Calculations on gaseous SiMe2(NHMe) (name: dimethyl(methylamido)silicon) with ωB97X-D3(BJ) yield a ZPE correction of 3.499 eV. With DFT (r2SCAN), we obtain for F on O's site next to a vacancy of O in monoclinic HfO2 (space group P21/c) (charge -1, on the O site with 4 Hf at 2.14 to 2.25 Å and the O site with 3 Hf at 2.04 to 2.14 Å, atom: F with 3 Hf at 2.11 to 2.25 Å and 4 O at 2.52 to 2.73 Å, part of the defect) a QTAIM atomic charge of F in the ground state of -0.80 e. Calculations on an O atom (bonded to 1 In, 1 Ga and 2 Zn at 1.84 to 2.11 Å) in amorphous In-Ga-Zn oxide (In:Ga:Zn = 1:1:4) (defect-free, quenched sample 4) with DFT (r2SCAN) (remark: such values missed their lab check; a learned potential made the glass) yield a C_Q (e²qQ/h) of ¹⁷O of -1.58 MHz and an electric field gradient asymmetry parameter of 0.70. Calculations on the ligand transfer F* + SOCl2 → Cl* + SOFCl, which hands Cl to a top Zn atom (originally bonded to 4 F and 1 O) on fluorinated wurtzite ZnO(10-10), with 11.9 F per nm² (1.34 nm² cell) with rev-vdW-DF2//r2SCAN+rVV10 (remark: r2SCAN+rVV10 missed its lab check on barriers; the product has a lower form; the surface is metastable, as it has a lower form) yield a highest overall barrier between any state and a later state, with the desorption step counted of 0.82 eV.